O incorporated interstitially at a (011) twin boundary (TB) in MnP-type NiSi, with 1.51 solute atoms per square nanometre
functional: r²SCAN
remark: not checked against measurements
segregation energy from the same sort of site in bulk NiSi (negative if bound) (most stable site): -0.48 eV